1. WSSe (Pm), sheet, 2-layer stack: GLLB-SC electron band mass 0.40 mₑ